Simulation summary

| formula | space group | functional | remark | ΔEf [eV atom⁻¹] |
|---|---|---|---|---|
| CrTi5ZrN7 | R3m, #160 | PET-OMat-S (machine-learned potential) | - | -1.57 |
| PbHg3SSe3 | P3m1, #156 | MS0 | doubtful: it includes the strain energy of another functional's geometry | -0.20 |
| Li3CrH6 | C2/m | MS1 | doubtful: it includes the strain energy of another functional's geometry | -0.34 |
| Mo2NbW5 | Cmmm | HSE06 | - | -0.04 |
| K2Na2PoS | P4/nmm, #129 | HSE06 | - | -1.06 |
| Ga6BAs7 | R3m, #160 | MS1 | doubtful: it includes the strain energy of another functional's geometry | -0.23 |
| LaAu5 | P6/mmm, #191 | LDA | - | -0.46 |
| ThPb | R-3m, #166 | PET-OMat-S (machine-learned potential) | - | -0.16 |